Simulation summary

HSE06 predicts that monoclinic palladium diselenide has a heat of formation of -0.38 eV atom⁻¹. r2SCAN predicts that ErFe4Ge2 in Pnnm has a heat of formation of -0.30 eV atom⁻¹. r²SCANh predicts that HgZn2Se3 in Fdd2, orthorhombic has a heat of formation of -0.69 eV atom⁻¹. r2SCAN gives LiMg3Hg in Cmcm, orthorhombic a heat of formation of -0.21 eV atom⁻¹. HSE06 gives ZrMo2O8 in C2/c a heat of formation of -2.35 eV atom⁻¹. r2SCAN gives ScBC in P63/mmc, hexagonal a heat of formation of -0.65 eV atom⁻¹. r²SCAN+rVV10 gives In7Te10 in R32, rhombohedral a heat of formation of -0.42 eV atom⁻¹. r2SCAN gives CsRe3O6F10 in P-1 a heat of formation of -2.29 eV atom⁻¹.